DFT results

formula & space group & theory & result \\
\hline
CuSeO3·2H2O & P212121 & r²SCAN+U & electrons per atom (filled shells, O 2p) 5.0; band centre from the valence band top (filled shells, O 2p) -3.31 eV \\
Ag$_5$Hg$_4$P$_8$Cl$_5$ & C2/m & r²SCAN & distance to the next valence band 0.01 eV \\